PBEsol predicts that Au3Hf in No. 139 has a volume of 17.6 Å³ per atom.

HSE06 predicts that TlAgTe in No. 129 has a calculated band gap of 0.96 eV.

HSE06 predicts that Ir3Rb2CsS6 in No. 8 (under biaxial strain of -1% in the (001) plane) has a lowest optical phonon at the zone centre (negative if imaginary) of 68.50 cm⁻¹.

QSGW gives magnesium metastannate (MgSnO3) in No. 11 a calculated band gap of 5.10 eV. Experiment gives MgSnO3 (phase not stated) an optical gap of 3.38 eV (film, direct allowed, spray-deposited from 1:1 Mg:Sn solution, annealed at 500 C, Tauc plot).

LDA predicts that Mo2WSTe3Se2 in No. 8 (under biaxial strain of +3% in the (001) plane) has a volume of 22.5 Å³ per atom.

PET-OMAD-S (machine-learned potential) predicts that Al2IrRu2Ti in No. 65 has a lowest optical phonon at the zone centre (negative if imaginary) of 122.1 cm⁻¹.

HSE06 gives V3Cr in P4/mmm a formation energy of 0.21 eV per atom.

r2SCAN predicts that Nb5Ag in Cmmm (-3% uniaxial strain along [100]) has a lowest optical phonon at the zone centre (negative if imaginary) of 102.7 cm⁻¹.

r2SCAN gives GaZn2MgSr in No. 44 an electron-phonon coupling constant λ of 0.508 and an electrons' mean free path at 300 K of 6.574 nm.

PET-OMat-S (machine-learned potential) predicts that Cr2La2O3S2 in No. 139 (remark: not the ground state) has a volume of 17.1 Å³ per atom.

r2SCAN predicts that ditantalum silicide (Ta2Si) in No. 140 (under biaxial strain of +3% in the (001) plane) (remark: without LO-TO splitting) has a highest zone-center phonon frequency of 461 cm⁻¹.

PET-OMAD-S (machine-learned potential) predicts that AgScSe2 in No. 164 has a volume of 20.8 Å³ per atom.

PET-OMAD-S (machine-learned potential) gives W2VCN2 in No. 5 a lowest optical phonon at the zone centre (negative if imaginary) of 219.3 cm⁻¹.

r2SCAN gives AlCo3V2 in No. 123 a net magnetic moment of 0.69 μB per atom.

PBEsol predicts that monoclinic aluminum orthoniobate (under biaxial strain of +1% in the (001) plane) has a calculated smallest direct gap of 3.811 eV.

GFN1-xTB (tight binding) predicts that Ti6N in P-31m (+0.5% biaxial strain in the (0001) plane) has a lowest optical phonon at the zone centre (negative if imaginary) of 165.3 cm⁻¹.